Simulation summary

Task: estimate the r2SCAN meta-GGA result for InAg4Mg3 (P4/mmm) (remark: metallic, and in good metals electrons carry most of the heat).
Answer: B/G 2.37, longitudinal speed of sound 4.10 km s⁻¹, S-wave velocity VS 2.13 km s⁻¹, vm 2.38 km s⁻¹, Debye temp. 269 K and κ_min 0.67 W m⁻¹ K⁻¹

Q: What does r2SCAN meta-GGA give for Pt9Ti2Ge (P4/mmm) (remark: metallic, and in good metals electrons carry most of the heat)?
A: The B/G is 2.90, the longitudinal speed of sound is 4.49 km s⁻¹, the S-wave velocity VS is 2.18 km s⁻¹, the vm is 2.45 km s⁻¹, the Debye temp. is 295 K and the κ_min is 0.81 W m⁻¹ K⁻¹.

Task: estimate the r²SCAN+rVV10 result for C12H6N18ORb2 (C2/c).
Answer: B/G 2.89, longitudinal speed of sound 3.87 km s⁻¹, S-wave velocity VS 1.88 km s⁻¹, vm 2.11 km s⁻¹, Debye temp. 269 K and κ_min 0.78 W m⁻¹ K⁻¹

Task: estimate the r2SCAN meta-GGA result for Ga9HfSc2 (P4/mmm) (remark: metallic, and in good metals electrons carry most of the heat).
Answer: B/G 2.57, longitudinal speed of sound 4.30 km s⁻¹, S-wave velocity VS 2.18 km s⁻¹, vm 2.44 km s⁻¹, Debye temp. 283 K and κ_min 0.73 W m⁻¹ K⁻¹

Task: estimate the r2SCAN meta-GGA result for Y2W2Si2C (C2/m) (remark: metallic, and in good metals electrons carry most of the heat).
Answer: B/G 1.85, longitudinal speed of sound 5.68 km s⁻¹, S-wave velocity VS 3.18 km s⁻¹, vm 3.54 km s⁻¹, Debye temp. 406 K and κ_min 0.99 W m⁻¹ K⁻¹

Task: estimate the r2SCAN meta-GGA result for Au3Pd4Ti2 (C2/m) (remark: metallic, and in good metals electrons carry most of the heat).
Answer: B/G 2.96, longitudinal speed of sound 4.48 km s⁻¹, S-wave velocity VS 2.16 km s⁻¹, vm 2.43 km s⁻¹, Debye temp. 289 K and κ_min 0.78 W m⁻¹ K⁻¹

Task: estimate the r2SCAN meta-GGA result for GaZn2AgSe4 (Pm).
Answer: B/G 2.78, longitudinal speed of sound 3.95 km s⁻¹, S-wave velocity VS 1.95 km s⁻¹, vm 2.19 km s⁻¹, Debye temp. 226 K and κ_min 0.53 W m⁻¹ K⁻¹

Task: estimate the r2SCAN meta-GGA result for CoY2S (Cmcm) (remark: metallic, and in good metals electrons carry most of the heat).
Answer: B/G 1.66, longitudinal speed of sound 5.30 km s⁻¹, S-wave velocity VS 3.06 km s⁻¹, vm 3.40 km s⁻¹, Debye temp. 364 K and κ_min 0.82 W m⁻¹ K⁻¹